According to r2SCAN, MgTiW₃N₆ (space group #1) has a density of 10.38 g/cm³, an energy above competing phases of 23 meV/atom, a cohesive energy of 6.41 eV/atom and a states at Fermi level of 0.01 per eV per atom.
At the r2SCAN+rVV10 level, PtZrS₄ (space group #164) shows a net magnetic moment of 0.00 μB per atom.